Calculated properties

We ran PBE0-D3(BJ)//ωB97X-D3(BJ) on the gas-phase dissociative ionization e⁻ + Ru(chd)(CO)2 → Ru(chd)(CO) + CO⁺ + 2 e⁻ (chd: 1,3-cyclohexadiene) (remark: not checked against measurements) and found that its thermochemical threshold energy at 0 K is 15.97 eV.